First-principles data

crystal  space group  case  method  remark  result
bixbyite In2O3  Ia-3  zirconium-vacancy pair (ZrIn–VIn)  HSE06 hybrid DFT  Zr_In–v_In(+2) can rearrange into a lower defect; the host may rearrange around Zr_In–v_In(+2); v_In(+2) can rearrange into a lower defect; the host may rearrange around v_In(+2)  E_bind (> 0 is attractive) for Fermi level at the host's own trapped hole's level -0.22 eV
(Ba0.875Sr0.125)2SiO4  Pnma  random solid solution  HSE06 hybrid DFT  -  calculated Eg 6.4 eV
B6O  R-3m  (01-12) surface, ending in B over 2 B, from the bulk band edges  r2SCAN meta-GGA  -  ionisation energy 5.9 eV
Hg2ZnS3  Cmc21  (010) surface, ending in S over Hg2ZnS2, from the bulk band edges  HSE06 hybrid DFT  -  ionisation energy 6.3 eV